Computed values

When the ion-pair process e⁻ + Mo(CO)2(N2) → [Mo(CO)2]⁻ + [N2]⁺ + e⁻ (gas phase) is calculated with B2GP-PLYP-D3(BJ)//ωB97X-D3(BJ) (remark: not checked against measurements), the thermochemical reaction threshold ΔE(0 K) is 15.69 eV.